First-principles data

1. Ag₅Ba₂LaSe₆ in C2/m, (100) slab: r²SCAN+rVV10 surface energy per unit area 0.66 J m⁻²
2. Sn7Sb2Te2 in R-3m, (01-15) surface: PBEsol surface energy per unit area 0.46 J m⁻²